First-principles data

We ran GFN1-xTB (tight binding) on an arsenic-for-carbon substitution (site 3 of 5) in trigonal TaSi4C5 in P3m1 (substituted fraction x = 1/20) and found that its electronic density of states near the Fermi level (within about 0.4 eV) is 0.234 states/eV per atom.